DFT results

| crystal | space group | functional | magnetic moment [μ_B/atom] |
|---|---|---|---|
| Th$_3$TlC$_2$ | P6$_3$/mmc | r2SCAN | 0.0 |
| half-Heusler YPtBi | - | r2SCAN | 0.0 |